According to DFT-r2SCAN, CaLaBi in I4/mmm has a cell volume per atom of 33.6 Å3/atom. At the DFT-r2SCAN level, Ti3O5 in #63 shows an enthalpy of formation of -3.23 eV per atom. Measurements on Ti3O5 (C2/m) find a formation enthalpy of -2450 kJ/mol (298 K). According to DFT-r2SCAN, Ba24Sr7GeO32 in #160 has a bulk modulus K of 71 GPa. According to DFT-HSE06, PtAl15W8O48 in #5 has a cell volume per atom of 9.4 Å3/atom. At the DFT-r2SCAN level, a Sc2Ti3Si4(031) slab in #62 shows a WF of 4.24 eV. At the DFT (LDA) level, orthorhombic Lu2W3O12 (compare: mixture) shows a volume in the local-density approximation of 19.49 Å3/atom and an energy of formation ΔEf (DFT-LDA) of -2.855 eV per atom. According to r²SCAN+rVV10, Ca2AgZn3 in #8 has a net magnetization of 0.00 μ_B/atom. At the HSE06 with spin-orbit coupling where it matters, averaged at 300 K, over all directions level, Ag2CdSnTe2Se2 in C2 shows an avg. mh* at the HSE06 level of 0.63 m0. At the DFT-r2SCAN level, YZrGa in #194 shows a mass per unit volume of 6.04 g/cm^3, a decomposition energy (negative if stable) of 143 meV per atom, an atomization energy per atom of 4.61 eV per atom and an electronic density of states at the Fermi level N(EF) of 0.47 per eV per atom. According to r²SCAN+U, KYMnWO6 in #4 has an energy cost of the most favourable interchange of two atoms of different species of 1.14 eV. According to r²SCAN+rVV10, Bi3S4 in #166 has a mass per unit volume of 6.84 g/cm^3, a decomposition energy (negative if stable) of 113 meV per atom, an atomization energy per atom of 3.17 eV per atom and an electronic density of states at the Fermi level N(EF) of 0.32 per eV per atom. At the DFT-r2SCAN level, Cr in dilute solid solution in CrPd16Si15 in #8 (remark: with the Cr on Pd) shows an impurity solution enthalpy of -0.11 eV, a dopant solution enthalpy ΔH_sol at the solid solubility limit of 0.69 eV, a dopant relaxation volume of -2.9 Å³ and an Eb (solute–vacancy) of -0.24 eV. According to r²SCAN+U, a CaTiMo(AsO4)3(11-20) slab in #161 has a surface energy of 0.56 J/m2. At the DFT-r2SCAN level, a Li2MgSnS4(101) slab in #82 (remark: may be polar) shows a surface energy of 0.60 J/m2. At the DFT-HSE06 level, AgAuS2 in #12 shows a theoretical energy band gap of 0.16 eV. At the DFT-HSE06 level, Ra4SrHf5O15 in R-3m shows a theoretical Eg^SOC of 5.09 eV. According to DFT-r2SCAN, an orthorhombic La2CuO4(001) slab has an ionization potential of 4.39 eV. At the r²SCANh level, Ag3GeS4 in #121 shows a cell volume per atom of 22.3 Å3/atom. At the HSE06, as a correction to r²SCAN+rVV10 level, a BaTaO2N(201) slab in #123 shows an ionization energy I from DFT-HSE06 of 4.58 eV and an electron affinity χ of the lowest-energy surface calculated with HSE06 of 3.04 eV. According to r²SCAN+rVV10, Ca2Pd5Bi3 in #36 has a cell volume per atom of 21.2 Å3/atom. At the DFT-r2SCAN level, an interstitial nitrogen atom in SrAl4 in #139 shows a single-atom nitrogen binding energy in the host of 1.05 eV and an effective volume of one added nitrogen atom of 2.5 Å³. At the DFT-r2SCAN level, LaMg10Pd2 in Fmmm shows a bulk modulus K of 49 GPa. At the DFT-r2SCAN level, wurtz-stannite Cu2CdSiSe4 (remark: no self-trapped carrier was found) shows a hole self-trapping energy of 0.00 eV. According to r²SCAN+rVV10, triclinic NdBO3 has a mass per unit volume of 5.67 g/cm^3 and a decomposition energy (negative if stable) of 9 meV per atom.